PBEsol gives the clean TiN(100) surface with an adsorbed W_4 cluster (unreacted with the surface) (remark: the same calculation in r2SCAN+rVV10 missed its lab check) an energy of the heaped or upright form less the flat-lying form of 2.36 eV.
r²SCAN+rVV10 predicts that Ti_6 cluster on α-cristobalite SiO2(101) functionalized with F at 4.9 per nm² (unreacted with the surface) (remark: this method missed its lab check; may include a change of the surface itself; an atom lies within the surface; rests on an intact structure that is metastable against reacting with the surface; the flat form isn't level) has an energy of the heaped or upright form less the flat-lying form of -2.11 eV.